Calculated properties

[DFT (r2SCAN)] LaY2Ag6Al6 intermetallic [Fmmm, no. 69]: volumetric mass density = 6.083 g/cc, mean nearest-neighbour distance = 2.725 Å, unit-cell parameter a = 6.014 Å, lattice constant b = 11.37 Å, unit-cell edge length c = 17.97 Å, average nearest-neighbor distance around Y (CN = 16) = 3.409 Å